DFT results

Ga5P2Sb3 [Imm2], (100) face, 6.2 Å thick film by GGA-PBEsol => surface energy 0.65 J/m²